Computed values

Formula & Space group & System & Method & Remark & Result \\
\hline
LaRhBN & P4/nmm, no. 129 & - & HSE06 hybrid DFT & - & density of states within about 0.4 eV of the Fermi energy 0.137 states/eV per atom \\
Mg3RhIn3 & P63/mmc & Zn substituting for In, 1 in 12 & optPBE-vdW & - & density of states within about 0.4 eV of the Fermi energy 0.395 states/eV per atom \\
NaC$_2$O$_2$ & P2$_1$/c, no. 14 & $\mathrm{N_{O}}$ center (4-fold site), 12.5% N doping & HSE06 hybrid DFT & - & lattice constant a 3.539 Å; lattice parameter b 7.020 Å; c lattice constant 10.41 Å; ⟨d$_{NN}$⟩ at the dopant site 1.240 Å; ΔV/V (per-atom volumes) 2.699 % \\
MgPt3O8 & R-3m & sheet, 2 layers & rVV10 & - & energy of cleavage 0.49 J/m^2 \\
WCo & P63/mmc & (10-10) surface, 12.4 Å film & vdW-DF3-opt2 & - & workfunction 5.03 eV \\
Ti2Cr2CN3 & R-3m & neutral C-on-N antisite (next to 6 Ti), 32-atom cell & r2SCAN+rVV10 & - & density of states within about 0.4 eV of the Fermi energy 0.470 states/eV per atom; spin polarization around the Fermi energy 40.25 %; total spin moment per cell 18.98 Bohr magnetons; maximum atom-resolved spin moment 2.329 Bohr magnetons \\
SrLaGa$_2$ intermetallic & P2$_1$/m, no. 11 & - & HSE06 hybrid DFT & - & calculated E$_g$ 0.00 eV \\
barium strontium gold oxide (Ba$_3$SrAu$_2$O) & Immm, no. 71 & - & DFT (PBEsol) & doubtful: the cell and its end members may not have kept one structure & ΔE$_{mix}$ vs. I4/mmm Ba$_4$Au$_2$O and I4/mmm Sr$_4$Au$_2$O -14.47 meV per atom \\
AlBN$_2$ & P3m1, no. 156 & $\mathrm{V_{N}}^{0}$ center (next to 1 B), 36 atoms per supercell & r2SCAN meta-GGA & - & total spin moment per cell 1 Bohr magnetons; maximum atom-resolved spin moment 0.289 Bohr magnetons \\
potassium lead oxide (K$_2$Pb$_2$O$_3$) & I2$_1$3, no. 199 & $\mathrm{Sn_{Pb}}$ center, 1/8 substitution & RS-DDH & - & calculated max. energy gap near E$_F$ 2.682 eV; calculated E$_{gap}$ (HOMO-LUMO) 2.682 eV \\
hafnium platinum silicide (HfPt$_2$Si$_2$) & I4/mmm, no. 139 & (100) face, 5.9 Å slab & DFT (PBEsol) & - & density of states within about 0.2 eV of the Fermi energy 0.635 states/eV per atom \\
Ba3Ti4O9 & R-3m & neutral Ba vacancy (9-fold site), 32-atom cell, from the pure elements & DFT (PBEsol) & doubtful & E$_f$ 1.41 eV \\
RbBS$_3$(001) slab & P2$_1$/c, no. 14 & 8.4 Å slab & r2SCAN+D3(BJ) & - & electron affinity 2.31 eV \\
scandium germanide (Sc$_5$Ge$_3$) & Fmmm, no. 69 & $\mathrm{H_{i}}^{0}$ center, supercell of 32 atoms, under germanium-rich conditions & DFT-LDA & doubtful: it includes the strain energy of another functional's geometry & E$_f$ -1.49 eV \\
YTi$_2$Co$_2$ intermetallic & I4/mmm, no. 139 & (100) face, 4.1 Å slab & DFT-LDA & - & workfunction 2.28 eV \\
V$_2$Pd$_5$ intermetallic & C2/c, no. 15 & - & PET-OMat-S (machine-learned potential) & - & formation enthalpy -0.22 eV per atom \\
La$_3$Pd$_2$CuIn$_3$ intermetallic & P31m, no. 157 & - & HSE06 hybrid DFT & - & density of states within about 0.4 eV of the Fermi energy 0.509 states/eV per atom \\
MgCu$_5$ intermetallic & - & thin (110)-oriented layer, roughly 10 Å in thickness, corresponding to a {311} face of the cubic parent & r2SCAN meta-GGA & - & workfunction 4.45 eV \\
TaCu5 & P4/mmm & (110) surface, 3.8 Å film & EAM (force field) & - & surface energy 1.71 J/m^2 \\
palladium silicide (Pd$_4$Si) & Fdd2, no. 43 & $\mathrm{Ge_{Si}}$ center, 25% Ge doping & r2SCAN meta-GGA & - & density of states within about 0.4 eV of the Fermi energy 0.431 states/eV per atom \\
sodium lithium iridium oxide (Na$_2$Li$_2$IrO$_4$) & C2/m, no. 12 & (001) face, 12.0 Å slab & HISS & - & maximum atom-resolved spin moment 0.635 Bohr magnetons \\
RuNiCu$_8$Al$_2$ intermetallic & P3m1, no. 156 & - & HSE06 hybrid DFT & - & density of states within about 0.4 eV of the Fermi energy 0.336 states/eV per atom \\
Mg5RhCu4 & P4/mmm & neutral Mg-on-Cu antisite (14-fold site), 40-atom cell & r2SCAN meta-GGA & - & mean radial shift ⟨Δr⟩ of the defect's first neighbours (negative if inward) 0.067 Å; maximum host-atom displacement 0.162 Å \\
CuAu-type copper indium disulfide & - & $\mathrm{Te_{In}}$ center, 1/8 substitution & EV93 & - & total spin moment per cell 1 Bohr magnetons; maximum atom-resolved spin moment 0.230 Bohr magnetons \\
Pd3CuSe6 & R3 & Ni substituting for Pd (site 1 of 3), 1 in 12 & MACE-MPA-0 (machine-learned potential) & - & substitutional energy 0.06 eV \\
Sc2ZrNiAu2Al3 & - & (010) film, about 12 Å thick ({10-10} on the underlying hexagonal axes), with Ag for the outermost Au & DFT (PBEsol) & - & ⟨d$_{NN}$⟩ 2.624 Å; thickness between the outermost atoms 10.89 Å; nearest-neighbour distance from a substitution site to the rest of the slab 2.767 Å \\
hafnium triselenide (HfSe$_3$) & P2$_1$/m, no. 11 & $\mathrm{Be_{Se}}$ center (site 3 of 3), 1/24 substitution & r2SCAN+D3(BJ) & - & lattice constant a 5.338 Å; lattice parameter b 3.694 Å; c lattice constant 9.307 Å; average distance from the impurity site to the 4 nearest atoms 2.232 Å; ΔV/V (per-atom volumes) -3.605 % \\
Sn$_3$Bi$_6$Sb$_2$As & C2/m, no. 12 & - & MACE-MPA-0 (machine-learned potential) & - & formation enthalpy 0.06 eV per atom \\
trinickel nitride (Ni$_3$N) & P6$_3$22, no. 182 & $\mathrm{Cu_{Ni}}$ center, 1/18 substitution & PET-OMat-S (machine-learned potential) & - & substitutional energy 0.48 eV \\
Ag$_3$CuIn intermetallic & Pnma, no. 62 & - & DFT-LDA & - & density of states within about 0.4 eV of the Fermi energy 0.272 states/eV per atom \\
CuInSi2O6 & R3 & Sb substituting for Si (site 1 of 2), 1 in 8 & r2SCAN meta-GGA & doubtful: two programs disagree under PBEsol & c lattice constant 14.86 Å; average distance from the impurity site to the 6 nearest atoms 2.030 Å \\
Ta$_3$V$_2$Mo$_3$ intermetallic & Immm, no. 71 & - & r2SCAN+SOC & - & calculated E$_g$ 0.00 eV \\